{"compound": "potassium iridium telluride (KIrTe₂)", "space_group": "R3̄m, No. 166", "method": "r2SCAN+rVV10", "magnetic moment per atom [μ_B/atom]": 0.00}
{"compound": "Sb2 Si1 Zn1", "space_group": "I4̄2d, No. 122", "system": "start: r²SCAN, carriers: holes", "method": "G₀W₀@r2SCAN", "single-shot GW effective mass of holes in the lightest direction [m₀]": 0.25, "hole mass m_h at the G_0W_0 level (max. over directions) [m₀]": 0.31, "assured valence-band density of states effective mass in the G0W0 approximation [m₀]": 0.29, "p-type Fermi surface complexity factor N_v*K* from G0W0": 1.0, "assured N_v*K* for holes from single-shot GW": 1.0}